Calculated properties

Si(100)-(2×1) slab fully F-capped at the dimers, one F per dimer atom, etch step F(g) → F (on the site's own Ge), with the surface's Si-Si and Ge-F parted, and Si-F formed (the first reaction of F• near the Ge-Si back bond of (*Si)GeF3; once the site has reacted with 2 F2; Ge in place of the reacting Si atom), cell area 1.18 nm²; rev-vdW-DF2//r2SCAN+rVV10 (remark: not checked against measurements); reaction energy from the separated reactants to the product: -3.75 eV